First-principles data

compound & system & method & remark & calculated centroid of the Se p-derived gap state above the VBM [eV] & calculated bottom of the Se p level in the gap, above the valence band edge [eV] & calculated top of the Se p level in the gap, above the valence band edge [eV] & occupancy of the Se p level in the band gap [%] & Se character of the Se p-like in-gap state [%] \\
\hline
beta-Ga2O3 (C2/m) containing 3.2×10²¹ selenium atoms per cubic centimeter in place of 5.56% of its oxygen atoms & neutral-dopant supercell, site adjacent to 3 Ga atoms (1 on tetrahedral sites), cell held at the pristine r2SCAN lattice, spin-orbit coupling omitted & TASK on r²SCAN geometries & not checked against measurements; the valence band edge is ill-defined & 0.78 & 0.05 & 1.29 & 100 & 36 \\